When Sn substituting for Cr in CuInCr4S8 in F-43m (1 in 8) is calculated with PBEsol+DMFT, the largest lasting moment of a d shell in the paramagnet is 3.083 μB and the largest instantaneous moment of a d shell is 3.315 μB.
When Fe5Ni in C2/m is calculated with PBEsol+DMFT (remark: not the ground state), the largest lasting moment of a d shell in the paramagnet is 0.892 μB, the largest instantaneous moment of a d shell is 1.997 μB and the mass enhancement of the quasiparticles is 2.032.
We ran PBEsol+DMFT on MnFeIr4Ga8 in C2/m and found that its largest lasting moment of a d shell in the paramagnet is 3.203 μB and its largest instantaneous moment of a d shell is 3.413 μB.
We ran PBEsol+DMFT on carbon substituting for nitrogen (site 3 of 3) in Nb2Mo3N5 in P-6m2 (1 out of 20) and found that its largest lasting moment of a d shell in the paramagnet is 0.127 μB and its largest instantaneous moment of a d shell is 1.693 μB.
When zinc substituting for nickel (site 3 of 3) in ScNi7 in P-6m2 (1 out of 21) is calculated with PBEsol+DMFT, the largest lasting moment of a d shell in the paramagnet is 0.238 μB and the largest instantaneous moment of a d shell is 1.048 μB.
We ran PBEsol+DMFT on RhZnSn in F-43m and found that its largest lasting moment of a d shell in the paramagnet is 0.039 μB, its largest instantaneous moment of a d shell is 1.070 μB and its mass enhancement of the quasiparticles is 1.051.
We ran PBEsol+DMFT on a FeZn(110) slab in P4/mmm (film thickness 8.9 Å) and found that its largest lasting moment of a d shell in the paramagnet is 2.339 μB and its largest instantaneous moment of a d shell is 2.562 μB.
We ran PBEsol+DMFT on Hf5TiSi6 in C2 and found that its largest lasting moment of a d shell in the paramagnet is 0.079 μB, its largest instantaneous moment of a d shell is 1.626 μB and its mass enhancement of the quasiparticles is 1.037.
When a NiAgCu2(100) slab in I4/mmm (film thickness 3.7 Å) is calculated with PBEsol+DMFT, the largest lasting moment of a d shell in the paramagnet is 0.334 μB, the largest instantaneous moment of a d shell is 0.968 μB and the mass enhancement of the quasiparticles is 1.791.
We ran PBEsol+DMFT on Ti3N in P6322 and found that its largest lasting moment of a d shell in the paramagnet is 0.104 μB and its largest instantaneous moment of a d shell is 1.597 μB.
We ran PBEsol+DMFT on Pt substituting for Ni in NiFe in P63/mmc (1 in 18) and found that its largest lasting moment of a d shell in the paramagnet is 1.897 μB and its largest instantaneous moment of a d shell is 2.421 μB.
We ran PBEsol+DMFT on copper substituting for gallium in MnGaGe in P4/nmm (1 out of 8) and found that its largest lasting moment of a d shell in the paramagnet is 2.040 μB and its largest instantaneous moment of a d shell is 2.642 μB.
When Zr2FePtSb2 in I-42d is calculated with PBEsol+DMFT, the largest lasting moment of a d shell in the paramagnet is 0.027 μB and the largest instantaneous moment of a d shell is 1.678 μB.
We ran PBEsol+DMFT on the (100) surface of YFe2GeP in I4mm (5.8 Å film) and found that its largest lasting moment of a d shell in the paramagnet is 1.276 μB, its largest instantaneous moment of a d shell is 2.032 μB and its mass enhancement of the quasiparticles is 2.108.
When a thin (001)-oriented layer of Co2Pt (~11 Å thick, outermost Co replaced by Ni) is calculated with PBEsol+DMFT, the largest lasting moment of a d shell in the paramagnet is 1.232 μB, the largest instantaneous moment of a d shell is 1.764 μB and the mass enhancement of the quasiparticles is 2.738.
When ruthenium substituting for iron in HfZrFe4 in F-43m (1 out of 16) is calculated with PBEsol+DMFT, the largest lasting moment of a d shell in the paramagnet is 0.852 μB and the largest instantaneous moment of a d shell is 1.983 μB.
We ran PBEsol+DMFT on copper substituting for manganese in MnIr2Ga in Fm-3m (1 out of 8) and found that its largest lasting moment of a d shell in the paramagnet is 3.739 μB and its largest instantaneous moment of a d shell is 3.875 μB.
We ran PBEsol+DMFT on the (10-10) surface of CoAg in P-3m1 (9.3 Å film) and found that its largest lasting moment of a d shell in the paramagnet is 1.435 μB, its largest instantaneous moment of a d shell is 1.814 μB and its mass enhancement of the quasiparticles is 3.657.
When a Cr2GaC(11-20) slab in R3m (film thickness 4.2 Å) is calculated with PBEsol+DMFT, the largest lasting moment of a d shell in the paramagnet is 1.749 μB and the largest instantaneous moment of a d shell is 2.529 μB.
We ran PBEsol+DMFT on Pt5PdCu6 in P2/m and found that its largest lasting moment of a d shell in the paramagnet is 0.035 μB, its largest instantaneous moment of a d shell is 0.650 μB and its mass enhancement of the quasiparticles is 1.003.
When a Fe2MnGeN(100) slab in I4/mcm (film thickness 5.1 Å) is calculated with PBEsol+DMFT (remark: not the ground state), the largest lasting moment of a d shell in the paramagnet is 2.513 μB and the largest instantaneous moment of a d shell is 2.955 μB.
We ran PBEsol+DMFT on Mo2Br7Cl in Cm and found that its largest lasting moment of a d shell in the paramagnet is 0.783 μB, its largest instantaneous moment of a d shell is 1.871 μB and its mass enhancement of the quasiparticles is 1.631.
When MgYRh2Si2 in C2/m is calculated with PBEsol+DMFT, the largest lasting moment of a d shell in the paramagnet is 0.050 μB, the largest instantaneous moment of a d shell is 1.114 μB and the mass enhancement of the quasiparticles is 1.042.
When a neutral boron-on-iron antisite defect in Ti2FeRh5B2 in P4/mbm (cell size N_atoms = 40) is calculated with PBEsol+DMFT, the largest lasting moment of a d shell in the paramagnet is 2.951 μB and the largest instantaneous moment of a d shell is 3.084 μB.
We ran PBEsol+DMFT on Rh2Co8Pt in C2/m and found that its largest lasting moment of a d shell in the paramagnet is 0.975 μB, its largest instantaneous moment of a d shell is 1.704 μB and its mass enhancement of the quasiparticles is 2.445.
We ran PBEsol+DMFT on a (101) film of Sr3Co2O4Cl2 (about 8 Å thick) and found that its largest lasting moment of a d shell in the paramagnet is 2.862 μB and its largest instantaneous moment of a d shell is 2.898 μB.
We ran PBEsol+DMFT on a Co3Si(010) slab in Cmcm (film thickness 11.0 Å) and found that its largest lasting moment of a d shell in the paramagnet is 1.677 μB and its largest instantaneous moment of a d shell is 1.878 μB.
When a TaMoN(110) slab in P4/nmm (film thickness 4.3 Å) is calculated with PBEsol+DMFT, the largest lasting moment of a d shell in the paramagnet is 0.104 μB, the largest instantaneous moment of a d shell is 1.754 μB and the mass enhancement of the quasiparticles is 1.058.
We ran PBEsol+DMFT on the neutral phosphorus vacancy (next to 3 Fe and 6 Mn) in Fe2P-type MnFeP (cell size N_atoms = 27) and found that its largest lasting moment of a d shell in the paramagnet is 2.977 μB and its largest instantaneous moment of a d shell is 3.256 μB.
We ran PBEsol+DMFT on ZrVSi2O7 in C2 and found that its largest lasting moment of a d shell in the paramagnet is 2.929 μB and its largest instantaneous moment of a d shell is 3.004 μB.
When CoNi2Zn in I4/mmm is calculated with PBEsol+DMFT, the largest lasting moment of a d shell in the paramagnet is 1.308 μB and the largest instantaneous moment of a d shell is 1.706 μB.
When TiPtGa in P63/mmc is calculated with PBEsol+DMFT, the largest lasting moment of a d shell in the paramagnet is 0.270 μB, the largest instantaneous moment of a d shell is 1.609 μB and the mass enhancement of the quasiparticles is 1.223.